Task: estimate the HISS result for monoclinic ZnWO$_{4}$ (zinc tungstate) [#13].
Answer: theoretical energy gap 5.34 eV

Q: What does GFN1-xTB (tight binding) give for rhombohedral Si$_{5}$CGe$_{4}$ [#160] (-3% uniaxial deformation along [0001])?
A: The theoretical energy gap is 0.00 eV.

Task: estimate the MS-B86bl result for tetragonal CsLiMnTe$_{2}$ [#119] ((001)-plane biaxial strain: -0.8%) (remark: not the ground state).
Answer: theoretical energy gap 1.32 eV

Q: What does r2SCANh give for orthorhombic Na$_{2}$CdCl$_{4}$ [#65]?
A: The theoretical energy gap is 5.36 eV.

Q: What does DD-r2SCANH give for rhombohedral Sc$_{2}$CaSnO$_{6}$ [#146]?
A: The theoretical energy gap is 6.46 eV.

Task: estimate the DFT (PBEsol) result for orthorhombic MoSiB$_{4}$ [#71].
Answer: theoretical energy gap 0.00 eV

Q: What does r2SCAN+SOC give for cubic Sn$_{3}$SiGe$_{4}$ [#215]?
A: The theoretical energy gap is 0.00 eV.

Task: estimate the RS-DDH result for trigonal Ga$_{3}$PAs$_{2}$ [#156] (+1% uniaxial deformation along [0001]).
Answer: theoretical energy gap 1.29 eV

Task: estimate the HISS result for Ni2GaSi [P63/mmc].
Answer: theoretical energy gap 0.00 eV

Task: estimate the DFT (PBEsol) result for tetragonal Sr$_{4}$PBiO [#107].
Answer: theoretical energy gap 1.01 eV

Q: What does HSE12 give for tetragonal TaMo$_{8}$ [#139] ([001], [100] shear strain component = +2.25%)?
A: The theoretical energy gap is 0.00 eV.

Q: What does HSE06 hybrid DFT give for hexagonal ZrSiC$_{2}$ [#186]?
A: The theoretical energy gap is 1.26 eV.